First-principles data

Formula	System	Method	Remark	Energy relative to 0.75 perovskite CaTiO3 + 0.25 perovskite CaZrO3 [meV per formula unit]
(111)-oriented CaTiO3/CaZrO3 perovskite superlattice	alternating 3 and 1 cation planes, zero stress	HSE06 on r2SCAN+rVV10 geometries	not checked against measurements	55.9